r2SCAN gives BiGaPd₆ (space group #123) a G-modulus of 48.5 GPa, a modulus of elasticity of 132 GPa, a Poisson's ratio of 0.36, a D_calc of 12 g/cm³, a modulus of hydrostatic compression of 159 GPa and a universal anisotropic index of 0.46.